Calculated properties

According to GGA-PBEsol, Sc2GeS4 in C2/m has a transverse elastic wave velocity in the polycrystal of 3.156 km s⁻¹ and a θD from the mean sound velocity of 379.5 K.
According to GGA-PBEsol, Sc8Si5C in I-4 has a transverse elastic wave velocity in the polycrystal of 3.766 km s⁻¹ and a θD from the mean sound velocity of 476.3 K.
According to GGA-PBEsol, K₂PbBr₄ in C2/m has a transverse elastic wave velocity in the polycrystal of 1.327 km s⁻¹ and a θD from the mean sound velocity of 134.3 K.
According to GGA-PBEsol, Li₂CdGeSe₂S₂ in P1 has a transverse elastic wave velocity in the polycrystal of 1.956 km s⁻¹ and a θD from the mean sound velocity of 230.6 K.
At the GGA-PBEsol level, MgCdSeS in P1 shows a transverse elastic wave velocity in the polycrystal of 1.924 km s⁻¹ and a θD from the mean sound velocity of 222.0 K.
At the GGA-PBEsol level, Lu₃InC₆N₁₂ in R3 shows a transverse elastic wave velocity in the polycrystal of 2.443 km s⁻¹ and a θD from the mean sound velocity of 332.9 K.
According to PBEsol+D3(BJ), Na2AgCl3 in Immm has a transverse elastic wave velocity in the polycrystal of 2.027 km s⁻¹ and a θD from the mean sound velocity of 248.5 K.
According to r²SCAN, Mg₄ZnCdSe₆ in C2/m has a transverse elastic wave velocity in the polycrystal of 2.764 km s⁻¹ and a θD from the mean sound velocity of 333.5 K.
According to PET-OMat-S (machine-learned potential), AgCuZnSiTeSe₃ in P1 has a transverse elastic wave velocity in the polycrystal of 1.972 km s⁻¹ and a θD from the mean sound velocity of 225.9 K.
According to PET-OMAD-S (machine-learned potential), Li2YSbTe3Se in Pm has a transverse elastic wave velocity in the polycrystal of 1.892 km s⁻¹ and a θD from the mean sound velocity of 210.5 K.
At the MACE-MPA-0 (machine-learned potential) level, Co₄HfGa₃ in Im3̄m shows a transverse elastic wave velocity in the polycrystal of 2.622 km s⁻¹ and a θD from the mean sound velocity of 373.3 K.
According to GGA-PBEsol, Ga₂Al₄P₃As₃ in P4̄m2 has a transverse elastic wave velocity in the polycrystal of 3.489 km s⁻¹ and a θD from the mean sound velocity of 415.2 K.
At the GGA-PBEsol level, InAlBSb₃ in Cm shows a transverse elastic wave velocity in the polycrystal of 2.454 km s⁻¹ and a θD from the mean sound velocity of 272.9 K.
According to r²SCAN, CoNi₅ in P6̄2m has a transverse elastic wave velocity in the polycrystal of 3.126 km s⁻¹ and a θD from the mean sound velocity of 475.6 K.
According to GGA-PBEsol, Pb₂AlTaO₆ in Pmm2 has a transverse elastic wave velocity in the polycrystal of 3.330 km s⁻¹ and a θD from the mean sound velocity of 479.0 K.
According to GGA-PBEsol, Sc₂NiPtSb₂ in P4̄m2 has a transverse elastic wave velocity in the polycrystal of 2.771 km s⁻¹ and a θD from the mean sound velocity of 340.1 K.
According to GGA-PBEsol, Ta3Pd in Cmmm has a transverse elastic wave velocity in the polycrystal of 2.006 km s⁻¹ and a θD from the mean sound velocity of 262.8 K.
At the MACE-MPA-0 (machine-learned potential) level, Mg₄Mn₃RuAl₄ in Immm shows a transverse elastic wave velocity in the polycrystal of 3.621 km s⁻¹ and a θD from the mean sound velocity of 448.8 K.
At the GGA-PBEsol level, ZnTlAlSe₃Te in P1 shows a transverse elastic wave velocity in the polycrystal of 1.747 km s⁻¹ and a θD from the mean sound velocity of 193.4 K.
According to GGA-PBEsol, W₅Fe in P4/mmm has a transverse elastic wave velocity in the polycrystal of 2.675 km s⁻¹ and a θD from the mean sound velocity of 361.8 K.
At the MACE-MPA-0 (machine-learned potential) level, K₄Ba₄As₃P in P4̄3m shows a transverse elastic wave velocity in the polycrystal of 1.884 km s⁻¹ and a θD from the mean sound velocity of 184.4 K.
At the PET-OMAD-S (machine-learned potential) level, MgAlInSe₄ in Imma shows a transverse elastic wave velocity in the polycrystal of 2.067 km s⁻¹ and a θD from the mean sound velocity of 240.4 K.
According to r²SCAN, Ra₄Sr₂Se₅S in C2/m has a transverse elastic wave velocity in the polycrystal of 1.998 km s⁻¹ and a θD from the mean sound velocity of 199.2 K.
At the PET-OMat-S (machine-learned potential) level, Nb₃VAu₄ in I4/mmm shows a transverse elastic wave velocity in the polycrystal of 2.126 km s⁻¹ and a θD from the mean sound velocity of 274.5 K.
According to MACE-MPA-0 (machine-learned potential), Nb₃Fe₃Ni₃InGa₂ in Imm2 has a transverse elastic wave velocity in the polycrystal of 2.478 km s⁻¹ and a θD from the mean sound velocity of 346.5 K.
According to GGA-PBEsol, SrCdSn₂O₆ in R3 has a transverse elastic wave velocity in the polycrystal of 2.690 km s⁻¹ and a θD from the mean sound velocity of 375.0 K.
At the GGA-PBEsol level, Zr₄CO₃ in Pm3̄m shows a transverse elastic wave velocity in the polycrystal of 3.758 km s⁻¹ and a θD from the mean sound velocity of 547.3 K.
At the GGA-PBEsol level, AgAlSeTe in I2₁2₁2₁ shows a transverse elastic wave velocity in the polycrystal of 1.812 km s⁻¹ and a θD from the mean sound velocity of 202.5 K.
At the LDA level, InGa₄P₃As₂ in I4̄m2 shows a transverse elastic wave velocity in the polycrystal of 3.056 km s⁻¹ and a θD from the mean sound velocity of 362.8 K.
According to GGA-PBEsol, PbMg₅Se₆ in C2/m has a transverse elastic wave velocity in the polycrystal of 2.687 km s⁻¹ and a θD from the mean sound velocity of 318.3 K.
At the PET-MAD-S 1.6 (machine-learned potential) level, Pd₃Au₃Cu₃InSn₂ in P1̄ shows a transverse elastic wave velocity in the polycrystal of 1.587 km s⁻¹ and a θD from the mean sound velocity of 210.6 K.
According to Stillinger-Weber (force field), ZnCdHg₂SeTe₃ in Pmm2 has a transverse elastic wave velocity in the polycrystal of 1.653 km s⁻¹ and a θD from the mean sound velocity of 176.0 K.